First-principles data

According to PBEsol, BPd2 (space group No. 58) (uniaxial strain ε = -0.8% along [010]) has a D(E) averaged from about 0.2 eV below to about 0.2 eV above EF of 0.270 states/eV per atom, an elastic strain energy of 0.243 meV per atom and a uniaxial stress (+ tensile, − compressive) of -0.650 GPa.

At the r2SCAN level, Ir2TaV (space group No. 139) (remark: doubtful) shows an E_rel (reference: P4/mmm ordering, 0% unlike pairs) of 3.788 meV per atom.

At the HSE06 level, Al3Ga3N7Sc (space group No. 8) (uniaxial strain ε = -3% along [010]) shows a calculated lowest direct band-gap energy E_dir of 4.037 eV.

At the r2SCAN level, Ge2Ni3RuSi2 (space group No. 38) (uniaxial strain ε = +1% along [010]) shows a lattice parameter along the a axis of 3.056 Å, a lattice parameter b of 6.798 Å, a unit-cell edge length c of 9.700 Å, a crystal density of 7.886 g/cc, an average nearest-neighbor distance of 2.367 Å and a d_min(Ge–first shell) of 2.374 Å.

According to r2SCAN, Co2GaHf2Pt2Zn (space group No. 115) (at a pressure of 3 GPa) has a D(E) averaged from about 0.2 eV below to about 0.2 eV above EF of 0.229 states/eV per atom, a spin polarization near the Fermi level of 96.31 % and a highest spin moment of any atom of 1.547 μB.

At the PBEsol+DMFT level, IrMoO5 (space group Amm2) (at 2 GPa) shows a largest long-lived d-shell local moment in the paramagnetic state of 0.059 μB, a highest instantaneous on-site magnetic moment of the d electrons of 1.581 μB and a mass enhancement factor of 1.036.

According to r2SCAN, Mo3Ta4 (space group No. 12) (+1% equibiaxial strain in (001)) has a volume per atom of 17.1 Å^3/atom.

According to AM05, Ti4InO3 (space group P63/mmc) has a D(E) averaged from about 0.4 eV below to about 0.4 eV above EF of 0.576 states/eV per atom.

At the PBEsol level, Br6Cd3HfSe2 (space group No. 14) (cell parameters taken from Hg3HfSe2Br6) (remark: doubtful) shows an electron effective mass of 0.76 m0.

At the PBEsol level, AsHf2KO6 (space group No. 38) shows a volume per atom of 13.7 Å^3/atom.

According to PBEsol, Zn4InAlO7 (space group P63/mmc) (-2.4% uniaxial strain along [1-100], other dimensions held) has an electron effective mass of 0.23 m0.

At the HSE12s level, Ti10TaNb (space group C2/m) (+3.6% biaxial strain in the (001) plane, other dimensions held) shows a calculated band gap of 0.00 eV.